Cs3Tl2MgBr9 (space group P-3m1) by r²SCAN+rVV10 -> ε″ (interband, 0.5 eV) 16, ε″ (interband, 0.75 eV) 6.4, ε″ (interband, 1 eV) 2.5, ε″ (interband, 1.25 eV) 2.2, ε″ (interband, 1.5 eV) 0.79, ε″ (interband, 2 eV) 1.8
Pt3In (space group I4/mmm) by DFT-r2SCAN -> ε″ (interband, 3 eV) 14, ε″ (interband, 5 eV) 5.8
W10GeSi5 (space group I422) by DFT-r2SCAN -> ε″ (interband, 0.5 eV) 81, ε″ (interband, 0.75 eV) 66, ε″ (interband, 1 eV) 60, ε″ (interband, 1.25 eV) 43, ε″ (interband, 1.5 eV) 35, ε″ (interband, 2 eV) 23
Pd3Cu (space group I4/mmm) by DFT-r2SCAN -> ε″ (interband, 3 eV) 10, ε″ (interband, 5 eV) 5.4
YSc2Mg6 (space group P6/mmm) by DFT-r2SCAN -> ε″ (interband, 3 eV) 7.2, ε″ (interband, 5 eV) 5.4
Zr3NiRh2Ga3 (space group P-62m) by DFT-r2SCAN -> ε″ (interband, 3 eV) 16, ε″ (interband, 5 eV) 12
Th2RuB10 (space group Pbam) by DFT-r2SCAN -> ε″ (interband, 3 eV) 11, ε″ (interband, 5 eV) 10
YIr4Ge6 (space group I-42m) by DFT-r2SCAN -> ε″ (interband, 0.5 eV) 15, ε″ (interband, 0.75 eV) 11, ε″ (interband, 1 eV) 11, ε″ (interband, 1.25 eV) 10, ε″ (interband, 1.5 eV) 9.1, ε″ (interband, 2 eV) 12
La5PdZn4 (space group P4/mmm) by DFT-r2SCAN -> ε″ (interband, 3 eV) 8.5, ε″ (interband, 5 eV) 8.3
PdAg5Au2 (space group Cm) by DFT-r2SCAN -> ε″ (interband, 0.5 eV) 116, ε″ (interband, 0.75 eV) 41, ε″ (interband, 1 eV) 16, ε″ (interband, 1.25 eV) 8.0, ε″ (interband, 1.5 eV) 7.1, ε″ (interband, 2 eV) 8.0
ScZnGa (space group P6_3/mmc) by DFT-r2SCAN -> ε″ (interband, 3 eV) 14, ε″ (interband, 5 eV) 13
CeAu4Si2 (space group Cmmm) by DFT-r2SCAN -> ε″ (interband, 3 eV) 12, ε″ (interband, 5 eV) 6.5
BaMg2RhIn (space group P4/mmm) by DFT-r2SCAN -> ε″ (interband, 3 eV) 14, ε″ (interband, 5 eV) 4.4
YTiAl4 (space group F-43m) by DFT-r2SCAN -> ε″ (interband, 0.5 eV) 56, ε″ (interband, 0.75 eV) 37, ε″ (interband, 1 eV) 30, ε″ (interband, 1.25 eV) 32, ε″ (interband, 1.5 eV) 30, ε″ (interband, 2 eV) 30
La2GeSi3 (space group Fmmm) by DFT-r2SCAN -> ε″ (interband, 0.5 eV) 51, ε″ (interband, 0.75 eV) 42, ε″ (interband, 1 eV) 47, ε″ (interband, 1.25 eV) 38, ε″ (interband, 1.5 eV) 27, ε″ (interband, 2 eV) 15
CaIrO3 (space group P6_322) by DFT-r2SCAN -> ε″ (interband, 3 eV) 1.4, ε″ (interband, 5 eV) 1.4
Hf2Rh6B (space group Fm-3m) by DFT-r2SCAN -> ε″ (interband, 3 eV) 26, ε″ (interband, 5 eV) 12
La2Ir4ZnSn3 (space group P-4m2) by DFT-r2SCAN -> ε″ (interband, 3 eV) 12, ε″ (interband, 5 eV) 7.9
Y2Ni4Ge3Sb (space group P-4m2) by DFT-r2SCAN -> ε″ (interband, 3 eV) 11, ε″ (interband, 5 eV) 9.4
RuRhGaSi (space group F-43m) by DFT-r2SCAN -> ε″ (interband, 0.5 eV) 44, ε″ (interband, 0.75 eV) 24, ε″ (interband, 1 eV) 26, ε″ (interband, 1.25 eV) 24, ε″ (interband, 1.5 eV) 20, ε″ (interband, 2 eV) 16
SrMgAg2Ga (space group Imm2) by DFT-r2SCAN -> ε″ (interband, 3 eV) 4.9, ε″ (interband, 5 eV) 4.0
La6RhIrIn2 (space group R-3) by DFT-r2SCAN -> ε″ (interband, 3 eV) 9.5, ε″ (interband, 5 eV) 7.4
HfTa2Mo (space group P4/mmm) by DFT-r2SCAN -> ε″ (interband, 0.5 eV) 57, ε″ (interband, 0.75 eV) 44, ε″ (interband, 1 eV) 24, ε″ (interband, 1.25 eV) 16, ε″ (interband, 1.5 eV) 17, ε″ (interband, 2 eV) 23
Zr2AlN (space group P63/mmc) by DFT-r2SCAN -> ε″ (interband, 0.5 eV) 25, ε″ (interband, 0.75 eV) 18, ε″ (interband, 1 eV) 24, ε″ (interband, 1.25 eV) 27, ε″ (interband, 1.5 eV) 20, ε″ (interband, 2 eV) 17